[MACE-MPA-0 (machine-learned potential)] Ge2O6TiZr (space group No. 99): energy relative to the Pmm2 structure = -6.46 meV/atom